First-principles data

According to PBEsol+U, a two-dimensional (2D) nanosheet of Ni2MnCl6 has an ionization potential of 6.93 eV.